[r²SCAN+rVV10] CsAgSnBr6 (P312): principal EFG component Vzz at the Sn site = -0.29 ×10²¹ V/m², EFG asymmetry parameter η at the Sn site = 0.00, principal EFG component Vzz at the Br site = 36.7 ×10²¹ V/m², EFG asymmetry parameter η at the Br site = 0.36, magnitude of the Br quadrupole coupling constant = 274 MHz, highest NQR transition frequency for Br = 140 MHz